{"formula": "α-gallium nitride", "case": "phosphorus incorporated on the nitrogen sublattice neighboring iron incorporated on the gallium sublattice, charge +1, spin 2, about C3v symmetry, nucleus: P with 1 Fe at 2.22 Å and 3 Ga at 2.26 Å, part of the defect, 2.22 Å from the atom with the most spin", "xc": "HSE06 hybrid DFT", "remark": "may be spin-contaminated; the isotropic part lacks core polarization", "isotropic ³¹P hyperfine coupling a [MHz]": 3.70, "axial ³¹P hyperfine coupling b (A∥ = a + 2b) [MHz]": -25.7}
{"formula": "zinc-blende gallium phosphide", "case": "zinc incorporated on the gallium sublattice neighboring zinc incorporated on the gallium sublattice, charge -1, spin 1/2, about C2v symmetry, nucleus: P with 2 Ga at 2.32 Å and 2 Zn at 2.39 Å, with the most spin", "xc": "HSE06 hybrid DFT", "remark": "probably depends on the cell's size; the isotropic part lacks core polarization", "isotropic ³¹P hyperfine coupling a [MHz]": 39.1, "axial ³¹P hyperfine coupling b (A∥ = a + 2b) [MHz]": 93.4}